Simulation summary

1. CaMg2As2 (P-3m1), +1.5% biaxial strain in the (0001) plane: PET-MAD-S 1.6 (machine-learned potential) mean lattice thermal conductivity at 300 K 5.877 W/(m K), lattice thermal conductivity across the c axis at 300 K 6.410 W/(m K), lattice thermal conductivity along the c axis at 300 K 4.811 W/(m K), mean lattice thermal conductivity at 300 K with a single isotope of each element 5.957 W/(m K)
2. zinc-blende GaAs (F-43m), -2.4% uniaxial strain along [110]: PET-OMat-S (machine-learned potential) mean lattice thermal conductivity at 300 K 33.18 W/(m K), mean lattice thermal conductivity at 300 K with a single isotope of each element 33.82 W/(m K); vs expt.: unstrained GaAs (zincblende, F-43m): thermal conductivity 44 W/(m K) (298 K)
3. zinc-blende aluminum phosphide: PET-OMat-S (machine-learned potential) mean lattice thermal conductivity at 300 K 90.33 W/(m K), mean lattice thermal conductivity at 300 K with a single isotope of each element 90.33 W/(m K); vs expt.: thermal conductivity 0.9 W/(cm K) (zincblende)
4. half-Heusler HfNiSn (F-43m), +1.2% biaxial strain in the (001) plane: PET-OMAD-S (machine-learned potential) mean lattice thermal conductivity at 300 K 13.63 W/(m K), lattice thermal conductivity across the c axis at 300 K 13.18 W/(m K), lattice thermal conductivity along the c axis at 300 K 14.55 W/(m K), mean lattice thermal conductivity at 300 K with a single isotope of each element 13.96 W/(m K); vs expt.: unstrained HfNiSn (half-Heusler, F-43m): thermal conductivity 6.7 W/(m K) (298 K); unstrained HfNiSn (half-Heusler, MgAgAs type, F-43m): thermal conductivity 7 W/(m K) (298 K)